First-principles data

Task: estimate the r2SCAN+rVV10 shifted to the HSE06 gap result for BiZnO2I in P21/m.
Answer: E_onset (direct absorption, α = 1/μm) 3.80 eV, calculated energy difference ΔE (absorption onset minus band gap) 0.27 eV, E_onset (direct absorption, α = 10/μm) 4.19 eV, direct optical absorption coefficient α at λ = 589 nm 0.00 per μm and theoretical maximum power conversion efficiency of a 0.5 μm thick solar cell from direct absorption 0.3 %

Task: estimate the r2SCAN+rVV10 shifted to the HSE06 gap result for monoclinic C2H12F6N2Si in #15.
Answer: E_onset (direct absorption, α = 1/μm) 9.75 eV, calculated energy difference ΔE (absorption onset minus band gap) 0.61 eV, E_onset (direct absorption, α = 10/μm) 10.29 eV, direct optical absorption coefficient α at λ = 589 nm 0.00 per μm and theoretical maximum power conversion efficiency of a 0.5 μm thick solar cell from direct absorption 0.0 %

Q: What does r2SCAN+rVV10 shifted to the HSE06 gap give for triclinic C13H14Cl2SiZr in #2?
A: The E_onset (direct absorption, α = 1/μm) is 3.73 eV, the calculated energy difference ΔE (absorption onset minus band gap) is 0.03 eV, the E_onset (direct absorption, α = 10/μm) is 4.29 eV, the direct optical absorption coefficient α at λ = 589 nm is 0.00 per μm and the theoretical maximum power conversion efficiency of a 0.5 μm thick solar cell from direct absorption is 0.5 %.

Task: estimate the r2SCAN shifted to the HSE06 gap result for Sr2ScF7 in P21/c.
Answer: E_onset (direct absorption, α = 1/μm) 9.04 eV, calculated energy difference ΔE (absorption onset minus band gap) 0.03 eV, E_onset (direct absorption, α = 10/μm) 9.07 eV, direct optical absorption coefficient α at λ = 589 nm 0.00 per μm and theoretical maximum power conversion efficiency of a 0.5 μm thick solar cell from direct absorption 0.0 %

Q: What does r2SCAN+rVV10 shifted to the HSE06 gap give for triclinic C12H13N3S in #2?
A: The E_onset (direct absorption, α = 1/μm) is 3.70 eV, the calculated energy difference ΔE (absorption onset minus band gap) is 0.05 eV, the E_onset (direct absorption, α = 10/μm) is 3.77 eV, the direct optical absorption coefficient α at λ = 589 nm is 0.00 per μm and the theoretical maximum power conversion efficiency of a 0.5 μm thick solar cell from direct absorption is 0.6 %.

Q: What does r2SCAN shifted to the HSE06 gap give for Pb6(Te2O6)(TeO3)2Br4 in C2/m?
A: The E_onset (direct absorption, α = 1/μm) is 3.67 eV, the calculated energy difference ΔE (absorption onset minus band gap) is 0.07 eV, the E_onset (direct absorption, α = 10/μm) is 4.33 eV, the direct optical absorption coefficient α at λ = 589 nm is 0.00 per μm and the theoretical maximum power conversion efficiency of a 0.5 μm thick solar cell from direct absorption is 0.6 %.

Q: What does r2SCAN shifted to the HSE06 gap give for trigonal calcium magnesium hydride (Ca2MgH6) in #164?
A: The E_onset (direct absorption, α = 1/μm) is 4.03 eV, the calculated energy difference ΔE (absorption onset minus band gap) is 1.10 eV, the E_onset (direct absorption, α = 10/μm) is 4.28 eV, the direct optical absorption coefficient α at λ = 589 nm is 0.00 per μm and the theoretical maximum power conversion efficiency of a 0.5 μm thick solar cell from direct absorption is 0.0 %.

Task: estimate the r2SCAN shifted to the HSE06 gap result for Ba3Te4O11 in P-1.
Answer: E_onset (direct absorption, α = 1/μm) 4.50 eV, calculated energy difference ΔE (absorption onset minus band gap) 0.04 eV, E_onset (direct absorption, α = 10/μm) 4.68 eV, direct optical absorption coefficient α at λ = 589 nm 0.00 per μm and theoretical maximum power conversion efficiency of a 0.5 μm thick solar cell from direct absorption 0.0 %

Q: What does r2SCAN shifted to the HSE06 gap + SOC give for TlAlI4 in P21/c?
A: The E_onset (direct absorption, α = 1/μm) is 3.72 eV, the calculated energy difference ΔE (absorption onset minus band gap) is 0.12 eV, the E_onset (direct absorption, α = 10/μm) is 4.00 eV, the direct optical absorption coefficient α at λ = 589 nm is 0.00 per μm and the theoretical maximum power conversion efficiency of a 0.5 μm thick solar cell from direct absorption is 0.5 %.

Task: estimate the r2SCAN shifted to the HSE06 gap result for orthorhombic HoSeF in #62 (remark: 4f levels left out).
Answer: E_onset (direct absorption, α = 1/μm) 4.31 eV, calculated energy difference ΔE (absorption onset minus band gap) 0.51 eV, E_onset (direct absorption, α = 10/μm) 4.45 eV, direct optical absorption coefficient α at λ = 589 nm 0.00 per μm and theoretical maximum power conversion efficiency of a 0.5 μm thick solar cell from direct absorption 0.0 %

Q: What does r2SCAN shifted to the HSE06 gap give for monoclinic magnesium zirconium oxide (MgZr4O9) in #12?
A: The E_onset (direct absorption, α = 1/μm) is 5.37 eV, the calculated energy difference ΔE (absorption onset minus band gap) is 0.06 eV, the E_onset (direct absorption, α = 10/μm) is 6.03 eV, the direct optical absorption coefficient α at λ = 589 nm is 0.00 per μm and the theoretical maximum power conversion efficiency of a 0.5 μm thick solar cell from direct absorption is 0.0 %.

Q: What does r2SCAN+rVV10 shifted to the HSE06 gap give for monoclinic C7H4N4S in #14?
A: The E_onset (direct absorption, α = 1/μm) is 3.72 eV, the calculated energy difference ΔE (absorption onset minus band gap) is 0.08 eV, the E_onset (direct absorption, α = 10/μm) is 3.78 eV, the direct optical absorption coefficient α at λ = 589 nm is 0.00 per μm and the theoretical maximum power conversion efficiency of a 0.5 μm thick solar cell from direct absorption is 0.5 %.